First-principles data

orthorhombic ordered Cd0.25Hg0.5Zn0.25S [Amm2], neutral Li_i defect, 32-atom supercell, elemental reference states by GGA-PBEsol -> defect formation energy -0.7 eV
trigonal AsGa3PSb [P3m1], neutral Va_As defect, 24-atom supercell, elemental reference states by LDA (remark: doubtful: it includes the strain energy of another functional's geometry) -> defect formation energy 3.2 eV
hexagonal ordered In0.5Ga0.5S [P-6m2], neutral Ga_In defect, 32-atom supercell, elemental reference states by PBE+D3(BJ) -> defect formation energy -0.3 eV
cubic AuSTa5 [F-43m], neutral Va_Au defect, 28-atom supercell, elemental reference states by PET-OMat-S (machine-learned potential) -> defect formation energy 1.8 eV
rhombohedral CsIO3 [R3m], neutral Va_O defect, 35-atom supercell, elemental reference states by MACE-MPA-0 (machine-learned potential) -> defect formation energy 1.9 eV
tetragonal ordered PbS0.5Se0.5 [P4/nmm], neutral Cu_i defect, 32-atom supercell, elemental reference states by LDA (remark: doubtful: it includes the strain energy of another functional's geometry) -> defect formation energy 1.3 eV
trigonal ordered WS0.25Se1.75 [P3m1], neutral H_i defect, 36-atom supercell, elemental reference states by PBE+D3(BJ) -> defect formation energy 1.2 eV
Ti2WMoAl12 [I4/mmm], neutral Ti vacancy, 32-atom cell, from the pure elements by GGA-PBE (remark: doubtful: it includes the strain energy of another functional's geometry) -> defect formation energy 2.7 eV
tetragonal CoSi3Th [I4mm], neutral Va_Co defect, 25-atom supercell, elemental reference states by MACE-MPA-0 (machine-learned potential) -> defect formation energy 2.8 eV
tetragonal Nb3Sb [P42/mmc], neutral C_i defect, 32-atom supercell at -2.4% equibiaxial strain parallel to (001), Nb-rich growth conditions by PET-OMat-S (machine-learned potential) -> defect formation energy 2.4 eV
orthorhombic CLi2Sr2Te [Pmn21], neutral Te_i defect, 24-atom supercell, elemental reference states by revPBE (remark: doubtful: it includes the strain energy of another functional's geometry) -> defect formation energy -0.1 eV
pyrite-type NiS2 [Pa-3], neutral S vacancy, 24-atom cell, Ni-rich by GGA-PBE (remark: doubtful: it includes the strain energy of another functional's geometry) -> defect formation energy 0.3 eV
tetragonal ordered Cu2Sb0.5As0.5 [P4mm], neutral Cu_As defect, 24-atom supercell, elemental reference states by MACE-MPA-0 (machine-learned potential) -> defect formation energy 0.6 eV
triclinic ordered In0.25Ga0.75Te0.25Se0.75 [P1], neutral Va_Se defect (site 6 of 6), 32-atom supercell, elemental reference states by PBE+D3(BJ) -> defect formation energy 2.1 eV
trigonal Cd4MgS6Zn [P3m1], neutral Cu_i defect, 36-atom supercell, elemental reference states by GGA-PBEsol -> defect formation energy 2.1 eV
TaNb2W4Al [P4/mmm], neutral W-on-Al antisite, 32-atom cell, from the pure elements by r²SCAN -> defect formation energy -1.0 eV
trigonal In3PSb2 [P3m1], neutral In_Sb defect (site 1 of 2), 24-atom supercell, elemental reference states by MACE-MPA-0 (machine-learned potential) -> defect formation energy 0.9 eV
tetragonal ordered Fe2Sb0.5As0.5 [P4mm], neutral As_i defect, 24-atom supercell, elemental reference states by GGA-PBEsol (remark: doubtful) -> defect formation energy 0.8 eV
orthorhombic GaMg6Sb [Pmm2], neutral Va_Mg defect (site 4 of 4), 32-atom supercell, elemental reference states by GGA-PBEsol (remark: doubtful) -> defect formation energy 0.4 eV
tetragonal Fe7MnN2 [P4/mmm], neutral Va_Mn defect, 40-atom supercell, elemental reference states by GGA-PBE -> defect formation energy 1.3 eV
trigonal ordered Hf0.5Zr0.5S1.5Se0.5 [P3m1], neutral O_i defect, 24-atom supercell, elemental reference states by MACE-MPA-0+D3(BJ) (machine-learned potential) -> defect formation energy -1.5 eV
trigonal Se8TaTi3 [P-3m1], neutral Va_Ti defect (site 1 of 2), 36-atom supercell, elemental reference states by PBE+D3(BJ) -> defect formation energy 5.8 eV
tetragonal PbTiO3 [P4mm], neutral H interstitial, 30-atom cell, from the pure elements by LDA (remark: doubtful: it includes the strain energy of another functional's geometry) -> defect formation energy 0.9 eV
trigonal Ge3N4 [P31c], neutral Va_Ge defect (site 2 of 2), supercell of 28 atoms, under nitrogen-rich conditions by SevenNet-0 (machine-learned potential) -> defect formation energy 8.3 eV
Mo2CuAl5 [P4/mmm], neutral Cu-on-Mo antisite (next to 12 Al), 32-atom cell, from the pure elements by LAK (remark: doubtful: it includes the strain energy of another functional's geometry) -> defect formation energy 1.9 eV
Fe2Ga3Al3 [P2/m], neutral Ga vacancy (site 1 of 3), 32-atom cell, from the pure elements by MACE-MPA-0 (machine-learned potential) -> defect formation energy 1.8 eV
beta-PbO [Pbcm], neutral Pb vacancy, 32-atom cell, Pb-rich by r²SCAN (remark: doubtful: it includes the strain energy of another functional's geometry) -> defect formation energy 3.9 eV
2H-CSi [P63mc], neutral C_Si defect, supercell of 36 atoms, under carbon-rich conditions by SCAN (remark: doubtful: it includes the strain energy of another functional's geometry) -> defect formation energy 3.3 eV
ZrVN2 [P-3m1], neutral C interstitial, under -4.5% of biaxial strain in the (0001) plane (on the ordered crystal's own axes), 36-atom cell, from the pure elements by r2SCAN+SOC (remark: doubtful: it includes the strain energy of another functional's geometry) -> defect formation energy 4.9 eV
Ti3Co3Ge2Si [P3], neutral Ge vacancy (next to 6 Co and 3 Ti), 27-atom cell, from the pure elements by GGA-PBEsol -> defect formation energy 2.8 eV
monoclinic ordered W0.5Mo0.5S1.75Se0.25 [Cm], neutral Va_W defect (next to 4 S and 2 Se), 24-atom supercell, elemental reference states by PBE+D3(BJ) -> defect formation energy 5.6 eV
TaSnSe4 [P-3m1], neutral F interstitial, 24-atom cell, from the pure elements by PBE+D3(BJ) -> defect formation energy -1.6 eV